First-principles data

crystal & case & theory & remark & S(3p) character of the attached electron's orbital after anion fragmentation [%] & H(1s) character of the attached electron's orbital after anion fragmentation [%] & spatial extent (rms radius) of the excess-electron orbital in the fragmented anion [angstrom] \\
\hline
gaseous InH3(SMe2) & name: (dimethyl sulfide)trihydridoindium & ωB97M-V//ωB97X-D3(BJ) & - & 84 & 13 & 1.8 \\
gaseous SiH3(SMe) & name: (methanethiolato)silane & ωB97M-V//ωB97X-D3(BJ) & the ion is at best metastable & 88 & 10 & 1.6 \\